DFT-r2SCAN predicts that HoNiGa (space group Pnma) has an absolute value of eQV_zz/h at the gallium nucleus of 23.9 MHz and a highest nuclear quadrupole resonance frequency of gallium of 12.0 MHz.